[PBEsol on HSE06 geometries] c-Si, Ru interstitial, charge +1, spin 1/2, about D2d symmetry, nucleus: Ru with 10 Si at 2.44 to 2.77 Å, part of the defect and with the most spin: net spin on the atom (in its Voronoi cell) = 0.370 electrons